Computed values

We ran r2SCAN ΔSCF on r2SCAN+rVV10 geometries on an N atom (in C8H24N4Ta; bonded to 2 C and Ta, and to Mo of the surface; N-C 1.45 to 1.47 Å, N-Ta 2.35 Å, N-surface Mo 2.19 Å) of reacted Ta(NMe2)5 (split into C8H24N4Ta (on Mo) and C2H6N (on Mo)) on bare Mo(110) (coverage 0.89 per nm²) (remark: its lab check passed, but had no case like this; other products may be lower) and found that its N 1s core-level binding energy (CLBE, Fermi-level reference, aligned to one measured peak) is 398.61 eV.
We ran ωB97M-V//ωB97X-D3(BJ) on the gas-phase dissociative ionization e⁻ + GeMe(OH)3 → Ge(OH)3 + CH3⁺ + 2 e⁻ (remark: not checked against measurements) and found that its thermochemical threshold Eth(0 K) is 13.21 eV.
When V_O in a-InGaZnO4 (cooling rate 270 K/ps) (mean over sites) is calculated with HSE06 hybrid DFT (remark: a learned potential made the glass; not checked against measurements), the Ea,min (single vacancy hop, q = +2) is 0.68 eV.
When Co at an interstitial site in cubic diamond (C) (charge -1, no free-carrier scattering, 1e20 defects/cm³) is calculated with r2SCAN + T-matrix and Boltzmann transport (remark: this method missed its lab check on dopants that give free carriers), the lattice thermal conductivity κL at 300 K with the defect modeled as a massless force-constant perturbation is 500 W/m·K.
We ran RPBE on AsH3 adsorbate on the clean (110) surface of tungsten (coverage 0.88 per nm², intact) (remark: at best metastable, as a reacted form is lower in r2SCAN+rVV10) and found that its length of the shortest adsorbate-to-surface As-W bond is 2.64 angstrom.
When the reaction GaFI⁺(g) → GaI⁺(g) + F(g) is calculated with ωB97M-V//ωB97X-D3(BJ) (remark: not checked against measurements), the energy of dissociation at 0 K is 4.17 eV.
When the isolated neutral Al–Rh diatomic system (lowest electronic state found, relative to the separate atoms) is calculated with scalar-relativistic CCSD(T) (remark: not checked against measurements), the V(r = 0.2 Å) is 10612.5 eV, the V(r = 0.25 Å) is 6503.5 eV, the V(r = 0.3 Å) is 4263.4 eV, the V(r = 0.35 Å) is 2962.2 eV, the V(r = 0.4 Å) is 2124.3 eV and the V(r = 0.45 Å) is 1524.7 eV.
When aqueous [Ir(NH3)6]³⁺ (octahedral, singlet) is calculated with ωB97M-V/SMD//B3LYP-D4 with no outer waters, the ε_HOMO is -10.114 eV, the LUMO eigenvalue (state may have diffuse character) is 0.637 eV, the continuum solvation energy is -1794.3 kJ/mol and the dipole moment relative to the centre of mass is 0.16 D.
When the gas-phase dissociative electron attachment e⁻ + Hf(EtCp)(NMe2)3 → Hf(NMe2)3⁻ + EtCp is calculated with ωB97M-V//ωB97X-D3(BJ) (remark: not checked against measurements), the thermochemical threshold Eth(0 K) is 4.34 eV.
We ran GGA-PBEsol on NbLiO3 (R3c, no. 161) (LiNbO3-type structure, in shear on (0001) along [1-100], other stresses relaxed) and found that its Cauchy shear stress τ under 15.8% shear deformation is 6.06 GPa and its Cauchy shear stress τ under 17.5% shear deformation is 5.76 GPa.
When substitutional Ca on the Ga site in zinc-blende GaAs (F-43m, no. 216) (charge -1, no free-carrier scattering, 1e20 defects/cm³) is calculated with HSE06 (partly with r2SCAN force constants) + T-matrix and Boltzmann transport (remark: the same calculation in r2SCAN missed its lab check on dopants that give free carriers; the defect's scattering is probably a little low; from a small supercell, whose images affect the defect strongly), the lattice thermal conductivity κL at 300 K including only the force-constant perturbation of the defect is 21.8 W/m·K.
When the gas-phase dissociative electron attachment e⁻ + WO2H(OiPr) → W(O)H(OiPr)⁻ + O is calculated with r2SCAN-D4//ωB97X-D3(BJ) (remark: not checked against measurements), the thermochemical threshold Eth(0 K) is 6.68 eV.
We ran harmonic transition-state theory on optB88-vdW//rev-vdW-DF2 on the reaction RuCl4* + AlCl2* → AlCl3* + RuCl3* on the Al-terminated RuAl(100) surface (remark: the same calculation in rev-vdW-DF2 missed its lab check on barriers; a bond is so stretched that an adsorbate may be little more than its pieces; the saddle is only one stage's, and another may be higher; DFT didn't follow the whole path) and found that its common logarithm of the rate constant of the back reaction in s⁻¹ per site, at 300 °C and unit coverages is 3.0.
We ran DD-PBE0 on HSE06 geometries on an O vacancy defect in argutite (GeO2) (charge +1, spin 1/2, about C2v symmetry) (remark: this charge is never the stable one) and found that its summed spin population Σρ(Ge) is 0.55 electrons and its summed spin population Σρ(O) is 0.45 electrons.
We ran GGA-PBEsol on the densely packed step exposing a triangular microfacet (step B) on the (111) facet of Al (Fm-3m, no. 225) (unreconstructed, one layer high, from the vicinal (553) surface with terraces 10.7 Å wide) (remark: such dipoles came out smaller than the few measured ones) and found that its step dipole moment per repeat unit (positive when it reduces the work function) is -0.002 D.
When a vacuum-separated Hf0.5Zr0.5O2 (001) slab containing 3 cation layers and constructed from the monoclinic structure (space group P21/c) (Hf and Zr in alternate planes, bare) is calculated with LDA on r2SCAN+rVV10 geometries (remark: not checked against measurements), the bulk energy of the parent phase with respect to monoclinic P21/c bulk is 0.3 meV per cation.
When an O atom (bonded to 1 In, 2 Ga and 1 Zn; 2.83 Å from the defect) at an O vacancy holding one H (charge +1; as H on metal; the missing O was bonded to 3 Ga and 1 Zn; nearest metals Ga at 1.8 Å, Ga at 2.2 Å, Ga at 2.3 Å, Zn at 2.3 Å and Ga at 2.9 Å) in amorphous InGaZnO_x (In/Ga/Zn molar ratio 1/3/2) is calculated with LAK on r2SCAN geometries (remark: such values missed their lab check; a learned potential made the glass), the electric quadrupole coupling constant C_Q of the O-17 nucleus is -2.04 MHz.
When the reaction O-H* + SiH2(NEt2)2 → O-SiH(NEt2)2* + H2 (SiH2(NEt2)2 = bis(diethylamino)silane) on non-crystalline SiO2 with 4.1 surface OH groups per square nanometer (1.45 nm² cell) is calculated with optB88-vdW//r2SCAN+rVV10 (remark: not checked against measurements; one patch of a glass that a learned potential made; the slab has a lower form), the ΔE_rxn (separated reactants → adsorbed products) is -2.30 eV, the ΔEr for non-interacting reactants going to non-interacting products is -2.22 eV and the desorption energy E_des of the gas-phase product is 0.09 eV.
When H2 adsorbed on amorphous Si3N4 with 4.3 NH2 and 4.3 NH per nm², carrying the product of Mo(C6H6)2 → Mo(C6H6)* + C6H6 (1.16 nm² cell, gas at 10 Pa) is calculated with transition-state theory on rev-vdW-DF2//r2SCAN+rVV10 (remark: not checked against measurements; includes a rearrangement of the surface; one patch of a glass that a learned potential made; the adsorbed molecule has a nearly broken bond; the precursor's own reaction is doubtful; the slab has a lower form), the log10 of the equilibrium fractional coverage by the intact molecule at 250 °C, ignoring reactions is -10.1.
We ran PBE0-D3(BJ)//ωB97X-D3(BJ) on gaseous OsMe3 (name: trimethylosmium) (remark: not checked against measurements) and found that its VIE is 7.15 eV, its adiabatic IP is 7.06 eV, its vertical electron affinity (VEA) is 0.61 eV, its electron affinity (adiabatic) is 0.69 eV and its vertical detachment energy (VDE) of the anion is 0.67 eV.
When rutile-structured TiO2 with 2 aluminum substituted for titanium and 1 missing oxygen atom per 8 formula units (lowest arrangement found, (110) film clamped to the lattice of RuO2, space group Cm, the ideal rutile cell's axes a ≤ b) is calculated with GGA-PBEsol (remark: not checked against measurements; the cell is polar, so this may be a frozen ferroelectric's response; undoped rutile TiO2 comes out much too soft; includes local shifts around the defects), the polarization P from ionic displacements and formal charges is 18.8 μC/cm².
We ran PBE0-D3(BJ)//ωB97X-D3(BJ) on the gas-phase dissociative electron attachment e⁻ + PtMe3(OH) → PtMe2(OH)⁻ + CH3 (remark: not checked against measurements) and found that its thermochemical threshold Eth(0 K) is -0.07 eV.
We ran rev-vdW-DF2 on CH3CHCH2 adsorbed on Co/Si-terminated CoSi2(110) (remark: this method missed its lab check) and found that its adsorption energy (negative values indicate binding) is -1.36 eV and its formation energy referenced to gas-phase CH4 and H2 is 1.47 eV.
When GaN, layered hexagonal, buckling suppressed by constraint, La dopant on 8.33% of cation sites (clamped to the wurtzite phase's (0001) plane at +1% biaxial strain, one quasi-random Ga44La4N48 cell) is calculated with r2SCAN+rVV10, the effective coordination number of gallium is 3.2, the mean bond length around Ga is 1.885 angstrom, the effective coordination number of lanthanum is 3.9, the mean bond length around La is 2.300 angstrom, the effective coordination number of nitrogen is 3.0 and the mean bond length around N is 1.884 angstrom.
When a slab model of the orthorhombic Pca21 HfO2 (111) surface (free-standing, 5 cation layers) (polar axis c, at -3% biaxial strain, with 1 × (OH⁻ added on the positive face and H⁺ added on the negative face) per 42 Å² cell) is calculated with r2SCAN+rVV10 (remark: not checked against measurements; sensitive to the arrangement of H; the k-mesh can miss a band edge), the χ (bulk CBM, P⁺ surface) is 1.77 eV and the EA (bulk band edge, negative polar face) is 1.73 eV.
When an O atom (neighbours Ga at 1.85 Å (which has 4 O), Ga at 1.88 Å (3 O), In at 2.12 Å (5 O); 3.18 Å from the defect) at an O vacancy (charge +1; the missing O was bonded to 2 Ga and 1 Zn; nearest metals Ga at 1.8 Å, Zn at 2.1 Å, Ga at 2.2 Å, Zn at 2.8 Å and Ga at 3.2 Å) in amorphous InGaZnO_x (In/Ga/Zn molar ratio 2/3/1) is calculated with HSE06 on r2SCAN geometries (remark: a learned potential made the glass; it may ionize in a larger cell; this form is never the stable one in HSE06), the spin-up minus spin-down s-electron count in the atomic PAW sphere is 0.010 electrons and the p contribution to the atom's net spin in its projector augmented-wave (PAW) sphere is 0.038 electrons.
When the gas-phase dissociative ionization e⁻ + InBr3(thf) → InBr2(thf)⁺ + Br + 2 e⁻ (thf: tetrahydrofuran) is calculated with B2GP-PLYP-D3(BJ)//ωB97X-D3(BJ) (remark: not checked against measurements), the thermochemical threshold Eth(0 K) is 9.99 eV.
When gas-phase negative ion formation via e⁻ + As2H4 → AsH2AsH⁻ + H (parent molecule: diarsane) is calculated with B2GP-PLYP-D3(BJ)//ωB97X-D3(BJ) (remark: not checked against measurements), the thermochemical threshold Eth(0 K) is 1.49 eV.
When the etch step H2O2(g) → H2O (near the surface, with no covalent bond to it) + O (on its neighbour Si and a further Si), with the surface's Si-Si parted (the first reaction of H2O2 near the Si-Si back bond of (*Ge)(*Si)(*SiH)SiH; Ge in place of one of the site's Si neighbours) on dimer-reconstructed Si(100)-(2×1) surface with each dimer atom capped by one H (1.18 nm² cell) is calculated with rev-vdW-DF2//r2SCAN+rVV10 (remark: r2SCAN+rVV10 missed its lab check on barriers; another bond may react more easily), the intrinsic barrier from the adsorbed state is 0.59 eV, the transition state energy with respect to the separated reactants is 0.33 eV, the Eb,rev is 4.97 eV and the largest cumulative energy rise between any state and a later one on the reaction pathway is 0.59 eV.
When a Si atom (in ClSi; bonded to Cl, and to 3 Ir of the surface) of reacted SiCl2 (split into ClSi (on Ir) and Cl (on Ir)) on clean Ir(111) surface (coverage 0.98 per nm²) is calculated with RPBE ΔSCF on r2SCAN+rVV10 geometries (remark: not checked against measurements; other products may be lower), the Si 2p3/2 BE shift from Si with 2 bonded Cl neighbors in SiCl2 vapor (WF of the adsorbate-free surface added) is -3.90 eV.
We ran LAK + Boltzmann transport with a constant mean free path on LaPt2Ge2 (P4/nmm) (r2SCAN structure) (remark: the same calculation in r2SCAN missed its lab check; so anisotropic that a polycrystal's value can lie far from the mean) and found that its Hall carrier concentration nH at 295 K (from the magnitude of the mean RH) is 8.83 ×10²² cm⁻³ and its Hall mobility at 295 K divided by the mean free path in nm is 0.499 cm² V⁻¹ s⁻¹.
When AlHMe2 adsorbed on bare Ge(100), with buckled dimers (p(2×2)) (coverage 0.78 per nm², intact) is calculated with RPBE-D3//r2SCAN+rVV10 (remark: the same calculation in r2SCAN+rVV10 missed its lab check; counts from the monomer, though the vapour can be largely dimers; at best metastable, as a reacted form is lower in r2SCAN+rVV10), the E_ads (negative for stable adsorption) is -0.67 eV.